First-principles data

compound	symmetry	case	method	DOS within ~0.2 eV of E$_{F}$ [states/eV per atom]	strain energy per atom [meV/atom]	average in-plane stress (tensile positive) [GPa]
Mo1 Zn4 Zr1	F-43m	(111) in-plane biaxial strain of +1%, no out-of-plane cell relaxation	r²SCAN	0.425	3.226	3.323